Calculated properties

Compound  Symmetry  Case  Theory  ⁶⁹Ga quadrupolar coupling constant CQ [MHz]  Voronoi spin population of the atom [electrons]
β-Ga2O3  -  Be-Ge pair (Be_{Ga}–Ge_{Ga}), charge +1, spin 1/2, on the Ga site with 4 O at a mean 1.84 Å and the Ga site with 4 O at a mean 1.84 Å, about C1 symmetry, nucleus: Ga with 6 O at 1.91 to 2.12 Å, 2.12 Å from the atom with the most spin  r2SCAN on HSE06 geometries  21.7  -0.007
wurtzite GaN  P63mc  Ca on Ga's site next to Mn on Ga's site, charge +1, spin 1, about Cs symmetry, nucleus: Ga with 4 N at 1.88 to 2.08 Å, 3.31 Å from the atom with the most spin, mean of 2 alike  r2SCAN on HSE06 geometries  31.2  0.007